First-principles data

the TS for the homogeneous vapor-phase exchange of ligands that converts HfF₄ and BCl₃ into HfClF₃ and BCl₂F (singlet PES, step 2/2) was studied in ωB97X-D3(BJ), where its Hf-F bond length (bond that breaks during the reaction) equals 2.26 Å, its hafnium-fluorine bond order from Mayer analysis for the bond that the reaction breaks equals 0.28, its B-Cl bond length (bond that breaks during the reaction) equals 2.16 Å, its boron-chlorine bond order from Mayer analysis for the bond that the reaction breaks equals 0.56, its Hf–Cl distance (bond formed in the reaction) equals 2.48 Å and its Mayer bond order of the new Hf–Cl bond made by the reaction equals 0.73.